Calculated properties

We ran r2SCAN+rVV10 on Li₂Mo₃Te₄ (P1̄) (no spin) and found that its volume is 22.3 Å³ per atom.

We ran HSE06+D3 on Cs₂LiAgTe₂ (P4̄m2) and found that its formation energy is -1.01 eV per atom.

We ran r²SCAN on the (1 0 0) surface plane of BaSr(O₂)₂ (C2/m) and found that its semilocal ionisation energy is 4.79 eV and its semilocal electron affinity is 1.85 eV.

When KHfZr₂O₂N₂ (R3m) is calculated with r²SCAN, the volume is 13.0 Å³ per atom.